Simulation summary

trisilylamine adsorbed on amorphous Al2O3 with 7.2 F per nm² (molecular adsorption, coverage 0.90 nm⁻²) was studied in rev-vdW-DF2//r2SCAN+rVV10 (remark: not checked against measurements; one small patch, and a learned potential made the glass; the surface is metastable, as it has a lower form), where its adsorption energy (negative if bound) equals -1.14 eV. Within vdW-DF2, HOAc on an otherwise adsorbate-free Cu(111) facet (molecular adsorption, coverage 1.14 nm⁻²) (remark: the same calculation in r2SCAN+rVV10 missed its lab check) is found to have an adsorption energy (negative if bound) of -0.34 eV. HCHO(ads) on Ru(0001) with an initial EtCp coverage of 1.9 per nm² (slab area 1.59 × 10⁻¹⁴ cm² per cell) was studied in optB88-vdW//rev-vdW-DF2 (remark: the same calculation in rev-vdW-DF2 missed its lab check on clean surfaces), where its adsorption energy (negative if bound) equals -1.35 eV. SiH2I2(ads) on the mixed Si–Ti termination of C54-TiSi2(131) (unit cell edges a < b < c) was studied in rev-vdW-DF2 (remark: this method missed its lab check; an adsorbate has partly split; some starts fell apart, so it may be short-lived), where its adsorption energy (negative if bound) equals -2.29 eV and its formation energy (against HI(g), SiH4(g) and H2(g)) equals -3.62 eV. SiHMe3 adsorbed on bare monoclinic HfO2(-111) (molecular adsorption, coverage 0.76 nm⁻²) was studied in r2SCAN+rVV10 (remark: not checked against measurements), where its adsorption energy (negative if bound) equals -0.92 eV. Within rev-vdW-DF2//r2SCAN+rVV10, SiPh(OMe)3 adsorbed on Si(100)-(2×1), with one H on each dimer atom (molecular adsorption, coverage 0.42 nm⁻²) (remark: not checked against measurements) is found to have an adsorption energy (negative if bound) of -0.52 eV. O-precovered Mo(110) (6.2 O per nm²) with adsorbed MoCl5 (slab area 1.12 × 10⁻¹⁴ cm² per cell) was studied in rev-vdW-DF2 (remark: this method missed its lab check on clean surfaces; the layer rearranges into a higher form than its reference, and a lower one may exist; it may split as it lands), where its adsorption energy (negative if bound) equals -5.29 eV. SiMe2(NMe2)2 adsorbed on bare Ta(110) (molecular adsorption, coverage 0.81 nm⁻²) was studied in vdW-DF2 (remark: the same calculation in r2SCAN+rVV10 missed its lab check; at best metastable, as a reacted form is lower in r2SCAN+rVV10), where its adsorption energy (negative if bound) equals -0.68 eV. c-CH2CH2CH2CHCH adsorbed on HfSi(210) with Si termination (cell axes b < c < a) was studied in optB88-vdW//rev-vdW-DF2 (remark: the same calculation in rev-vdW-DF2 missed its lab check), where its adsorption energy (negative if bound) equals -1.01 eV and its formation energy (against CH4(g) and H2(g)) equals 3.79 eV. InMe3 adsorbed on bare β-Si3N4(0001) (coverage 0.67 per nm², intact) was studied in HSE06-D3//r2SCAN+rVV10 (remark: not checked against measurements; partly dissociated, with a bond stretched by over 18%; the surface is metastable, as it has a lower form; at best metastable, as a reacted form is lower in r2SCAN+rVV10), where its adsorption energy (negative if bound) equals -3.38 eV. CF3COOH/RuAl(110), clean surface (molecular adsorption, coverage 1.00 nm⁻²) was studied in vdW-DF2 (remark: the same calculation in r2SCAN+rVV10 missed its lab check), where its adsorption energy (negative if bound) equals -0.69 eV. Within ωB97M-V//r2SCAN+rVV10, the NO/monoclinic ZrO2(-111) adsorption system, bare surface (molecular adsorption, coverage 0.75 nm⁻²) (remark: not checked against measurements) is found to have an adsorption energy (negative if bound) of -0.43 eV. SiH3(NMe2) adsorbed on Ge(100)-(2×1), with one Cl on each dimer atom (molecular adsorption, coverage 0.78 nm⁻²) was studied in RPBE-D3//r2SCAN+rVV10 (remark: not checked against measurements; at best metastable, as a reacted form is lower in r2SCAN+rVV10), where its adsorption energy (negative if bound) equals -0.32 eV. Within r2SCAN+rVV10, Si(nPr)Cl3 adsorbed on amorphous SiO2 with 4.1 F per nm² (molecular adsorption, coverage 0.69 nm⁻²) (remark: not checked against measurements; one small patch, and a learned potential made the glass; the surface is metastable, as it has a lower form) is found to have an adsorption energy (negative if bound) of -0.62 eV. the HfF4/monoclinic WO3(001) adsorption system, bare surface (molecular adsorption, coverage 0.92 nm⁻²) was studied in r2SCAN+rVV10 in VASP (remark: not checked against measurements; partly dissociated, with a bond stretched by over 18%), where its adsorption energy (negative if bound) equals -2.10 eV. Si2Cl6 adsorbed on Si-terminated Mo3Si(110) was studied in optB88-vdW//rev-vdW-DF2 (remark: the same calculation in rev-vdW-DF2 missed its lab check), where its adsorption energy (negative if bound) equals -0.74 eV and its formation energy (against HCl(g), SiH4(g) and H2(g)) equals -5.65 eV.